DFT results

With r2SCAN molecular dynamics, we obtain for one impact of a neutral 5 eV H atom on clean Si0.5Ge0.5(100)-p(2×2) surface with buckled dimers (incident along the normal, aimed at a point 0.1 Å from the highest Si atom, on a line that passes 0.10 Å from Si 0.9 Å below the top and 1.97 Å from Ge 3.1 Å below the top, slab at 0 K, depths below the host's highest atom, negative above it) (remark: one trajectory, not a mean) an E_k(projectile) at t = 11 fs of 5.31 eV and an E_k(projectile) at t = 13 fs of 4.72 eV.